r²SCAN run on orthorhombic HfCoSi [Pnma, orthorhombic], Nb(Hf), 1/8 substitution finished: N(E) within ~0.4 eV of EF = 0.621 states/eV per atom
r²SCAN run on cubic BaSrSi [F-43m, cubic] (remark: doubtful) finished: hole effective mass (harmonic mean over directions) = 0.669 m_e